DFT results

CH3CH2OH(a) → CH2CH2OH(a) + H(a) on Ru(0001) precovered with 0.6 p-cymene/nm², 1.59 nm² cell, cymene: p-cymene by harmonic transition-state theory on RPBE//rev-vdW-DF2 (remark: any barrier to entering the layer is left out) → log10 of the reaction probability per collision from the gas (300 °C, if the layer doesn't block it) -12.2
short-circuited Pt(111)/Hf0.5Zr0.5O2(111)/Pt(111) capacitor with the film in the ferroelectric Pca2_1 phase, 6 cation planes thick, ordered alloy, fcc Pt strained to fit the film, abrupt single-domain model, polarization counted from cubic fluorite, with 1/2 O added for each outermost cation at its top interface, polarized away from the top interface, planes counted from the interface that the polarization points away from by r2SCAN+rVV10 (remark: not checked against measurements; an electrode reconstructed) → mean cation Bader charge in cation plane 1 2.66 e, mean cation Bader charge in cation plane 2 2.68 e, mean cation Bader charge in cation plane 3 2.67 e, mean cation Bader charge in cation plane 4 2.67 e, mean cation Bader charge in cation plane 5 2.67 e, mean cation Bader charge in cation plane 6 2.58 e
zinc blende gallium phosphide, Ge(P), charge 0, spin 1/2, about C1 symmetry, nucleus: Ge with 4 Ga at 2.38 to 2.52 Å, part of the defect and with the most spin by DD-PBE0 on HSE06 geometries (remark: sensitive to the k-mesh) → net spin on the atom (in its Voronoi cell) 0.217 electrons
rock salt magnesium oxide, F(O)-V(Mg) pair, charge +1, spin 1, about Cs symmetry, nucleus: O with 6 Mg at 2.06 to 2.14 Å, 2.94 Å from the atom with the most spin, mean of 3 alike by r2SCAN on HSE06 geometries (remark: HSE06, which gave the structure, may spread the hole too far) → quadrupole coupling eQVzz/h of ¹⁷O -0.75 MHz, net spin on the atom (in its Voronoi cell) 0.036 electrons
Pt(s) formation from Pt(CH3)2(CO)2(g) and 2 H2O(g) with 4 CO(g) and 5 H2(g) as by-products by ωB97M(2) with measured sublimation enthalpies (remark: the same calculation in ωB97M-V missed its lab check) → reaction enthalpy at 298 K 3.04 eV
amorphous indium gallium zinc oxide with an atomic ratio of In:Ga:Zn = 2:1:2, Ga atom (bonded to 4 O; 3.60 Å from the defect) at an O vacancy with one H 2.3 Å away (charge -1; as H on metal; the missing O was bonded to 2 In and 1 Zn; the metals nearest to the vacant site are In at 1.6 Å, In at 1.8 Å, Zn at 2.3 Å, Zn at 2.8 Å and Zn at 3.3 Å) by LAK on r2SCAN geometries (remark: such values missed their lab check; a learned potential made the glass; metals trap two of the electrons, and in HSE06 such forms are almost never as stable as charge +1) → quadrupole coupling C_Q of ⁷¹Ga 30.2 MHz
gas-phase reaction MoCp2 + cyclo[NHSiH2NHSiH2] → MoH(cyclo[NSiH2NHSiH2])Cp2, second reactant: a molecular model of a silazane ring of two Si; surface modeled: silicon nitride by PBE0-D3(BJ)//ωB97X-D3(BJ) (remark: not checked against measurements; a structure keeps a stray imaginary mode) → activation enthalpy at 298 K (from separated reactants, triplet path) 123.9 kJ/mol
α-cristobalite SiO2(101) surface with 4.9 single silanol groups per nm², C atom (in C4H11N2Sb; bonded to 3 H and N; C-N 1.45 Å) of the adsorbed product of the step O-Sb(NMe2)2* + H → O-Sb(NMe2)(NMeCH2)* + H2 (earlier: Sb(NMe2)3 binds at O-H and loses NMe2 as HNMe2), surface coverage 0.61 nm⁻² by r2SCAN on r2SCAN+rVV10 geometries (remark: the product may have lower forms; less sure, as electrons probably drifted into a level that the hole pulls down) → Bader charge of C (with the core hole, counting its charge) -0.73 e, adsorbate's gain of Bader electrons with the core hole (which overstates the charge transfer) 0.10